DFT results

Task: estimate the HSE06+D3 result for tetragonal Zn<sub>2</sub>SeS (space group P-4m2).
Answer: bulk modulus in HSE06 75 GPa, shear modulus in HSE06 32 GPa, Young's modulus in HSE06 84 GPa, mean sound speed 2.866 km/s and shear modulus of the softest plane and direction 19.1 GPa

Q: What does AFQMC on cohesion (against r2SCAN) give for monoclinic Mg<sub>2</sub>TeO<sub>5</sub> (space group C2/c)?
A: The correction by AFQMC to the cohesive energy is -0.06 eV per atom.

Task: estimate the r2SCAN result for a (105)-oriented tetragonal PtFe<sub>4</sub> surface (space group I4/mmm).
Answer: work function 4.83 eV

Task: estimate the r2SCAN+D4 result for a (010)-oriented triclinic P<sub>2</sub>Br<sub>4</sub> surface (space group P-1).
Answer: surface energy 0.08 J/m2